First-principles data

a mean-field microkinetic model on optB88-vdW//rev-vdW-DF2 (worse than guessing on published processes) gives thermal ALD of CoSi2 on Si-terminated CoSi2(111) from Co2(CO)8, then SiH3Cl (doses: 10 Pa for 2 s then 100 Pa for 10 s, with 5 s purges) (remark: this model missed its lab check; growth from the precursor alone may be false; the model has no sink for the precursor's carbon, so any that stays limits growth; some by-products' volatility is assumed; no growth of CoSi2, with solid SiC favoured; that may be false, as this functional puts deposition too far uphill; not yet steady) a net growth per cycle (GPC) of Co at 100 °C of 0.00 atoms/nm² and a net growth per cycle (GPC) of Si at 100 °C of 0.00 atoms/nm².